## aluminum nitride, point defect S_{N}, charge 0, spin 1/2, about Cs symmetry, nucleus: Al with 4 N at 1.86 to 1.90 Å, 4.99 Å from the atom with the most spin, mean of 2 alike
r2SCAN on HSE06 geometries results
remark: the sign means little, as η is near 1
quadrupole coupling eQVzz/h of ²⁷Al: 2.39 MHz

## corundum (alumina), C_{O}-Ca_{Al}, charge 0, spin 1/2, about C1 symmetry, nucleus: Al with 5 O at 1.77 to 2.20 Å and 1 C at 1.94 Å, 1.94 Å from the atom with the most spin
r2SCAN on HSE06 geometries results
remark: this charge is never the stable one
quadrupole coupling eQVzz/h of ²⁷Al: -8.65 MHz
net spin on the atom (in its Voronoi cell): 0.042 electrons